S1 Se3 Sn1 Zr1 [Cm], atomically thin sheet, N = 2 layers
functional: DFT (PBE)
remark: doubtful
valence band maximum below the vacuum level: 5.94 eV

Hg1 Mg3 S2 Se2 (11-20) surface [P3m1], 4.1 Å thick film
functional: r2SCAN+D3(BJ)
valence band maximum below the vacuum level: 6.31 eV

KInS2 (potassium indium sulfide) [I-42d], (1 1 0) face, 5.1 Å thick film
functional: HSE06@PBE
valence band maximum below the vacuum level: 5.87 eV

ordered MoS0.5Se1.5 [P2/m], atomically thin sheet, N = 2 layers
functional: HSE06@PBE
valence band maximum below the vacuum level: 5.07 eV

ordered Mg0.5Zn0.5O (11-20) surface [R-3m], 7.6 Å thick film
functional: PBE+D3
valence band maximum below the vacuum level: 4.71 eV

In2AlSb3 (indium aluminum antimonide) [I-4m2], (1 0 0) face, 6.8 Å thick film
functional: rSCAN
valence band maximum below the vacuum level: 4.92 eV

Li1 Na1 Sb2 Se4 (0 1 0) surface [Cm], 14.3 Å thick film
functional: SCAN
valence band maximum below the vacuum level: 4.92 eV

AgInTe2 [I-42d], (110) surface, 6.8 Å film
functional: DFT (PBE)
valence band maximum below the vacuum level: 5.26 eV

GaS (gallium sulfide) [R3m], atomically thin sheet, number of layers: 1
functional: HSE06@PBE
valence band maximum below the vacuum level: 6.81 eV
experiment: GaS (P63/mmc): ionisation energy 6.5 eV

rhombohedral BiAlO3 [R3c], (11-20) surface, 10.8 Å film
functional: PBE+D3(BJ)
valence band maximum below the vacuum level: 5.73 eV

ordered Mg0.6Zn0.4O (1 1 0) surface [I4/mmm], 4.2 Å thick film
functional: WC
valence band maximum below the vacuum level: 4.65 eV

ordered PbS0.5Se0.5 (11-20) surface [R-3m], 8.6 Å thick film
functional: LAK
valence band maximum below the vacuum level: 4.87 eV

ordered AlTe0.5Se0.5, atomically thin sheet
functional: PBE+D3(BJ)
remark: doubtful
valence band maximum below the vacuum level: 5.18 eV

As2 Br5 Cl1 I6 Sb2, atomically thin sheet
functional: WC
remark: doubtful
valence band maximum below the vacuum level: 6.47 eV

Ge1 O4 Ti1 (0 1 0) surface [Cmmm], 16.3 Å thick film
functional: HSE06 hybrid DFT
valence band maximum below the vacuum level: 8.75 eV

wurtzite AlAs [P63mc], (11-20) surface, 12.0 Å film
functional: PBE0@PBE
valence band maximum below the vacuum level: 6.16 eV
experiment: AlAs (F-43m): ionisation energy 6 eV

LiCuS (lithium copper sulfide) [P63/mmc], (11-20) face, 7.8 Å thick film
functional: r2SCAN+D3(BJ)
valence band maximum below the vacuum level: 5.61 eV

Ge1 Sb2 Te4, neutral Te(Ge) in a sheet, calculated in a cell of 28 atoms
functional: BLYP
remark: doubtful
valence band maximum below the vacuum level: 4.11 eV

ordered KCl0.5Br0.5 (11-20) surface [R-3m], 8.8 Å thick film
functional: DFT-LDA
valence band maximum below the vacuum level: 5.88 eV

SnGeSSe [R3m], (11-20) surface, 4.0 Å film
functional: DFT (PBE)
valence band maximum below the vacuum level: 4.64 eV

Bi1 S1 Sb1 Te2, atomically thin sheet
functional: DFT (PBE)
remark: doubtful
valence band maximum below the vacuum level: 5.10 eV

Al1 As1 In1 Sb1 (11-20) surface [P3m1], 8.6 Å thick film
functional: HSE06 hybrid DFT
valence band maximum below the vacuum level: 5.43 eV

GeCr2SiTe6 [R3], sheet, 2 layers
functional: HSEsol
valence band maximum below the vacuum level: 5.34 eV

HfO2 (hafnium oxide) [P42/nmc], (1 0 0) face, 12.4 Å thick film
functional: DFT (PBE)
valence band maximum below the vacuum level: 5.36 eV